{"formula": "TaCs3Se4", "sg": "Pnma, orthorhombic", "xc": "r²SCAN+rVV10", "formation enthalpy [eV per atom]": -1.4}
{"formula": "dolomite-type BaTiB2O6", "xc": "hybrid DFT (HSE06)", "theoretical Eg (direct) [eV]": 4.23}
{"formula": "ZnErCsSe3", "sg": "Cmcm, orthorhombic", "xc": "r²SCAN+rVV10", "formation enthalpy [eV per atom]": -1.7}
{"formula": "LiPO3", "sg": "Cc, monoclinic", "xc": "r²SCAN+rVV10", "formation enthalpy [eV per atom]": -2.5, "lab value": "LiPO3 (monoclinic, P2/c): formation enthalpy -1254.8 kJ/mol (298 K)"}
{"formula": "calculated SiFI3 structure", "xc": "PBE-D3", "U_latt [kJ mol⁻¹]": 69.3, "V_mol [cm³/mol]": 110}
{"formula": "Ni2Gd3", "sg": "C2/m, monoclinic", "xc": "DFT (r2SCAN)", "crystal density [g/cc]": 8.49, "formation energy with respect to competing phases [meV atom⁻¹]": -3, "cohesive energy (E_coh) [eV per atom]": 4.53, "Fermi-level density of states [per eV per atom]": 0.84}
{"formula": "TiOBr2", "sg": "C2, monoclinic", "xc": "DD-r²SCANH with spin-orbit coupling", "DD-r²SCANH direct–fundamental gap difference Eg,dir − Eg [eV]": 0.00}
{"formula": "MgTlCl3", "sg": "Pnma, orthorhombic", "xc": "r²SCAN+rVV10", "formation enthalpy [eV per atom]": -1.9}